At the LDA level, a neutral P-on-Al antisite (next to 4 As) in BAl3P2As2 (P3m1) (32-atom cell, from the pure elements) (remark: doubtful: it includes the strain energy of another functional's geometry) shows an energy of formation of 2.18 eV.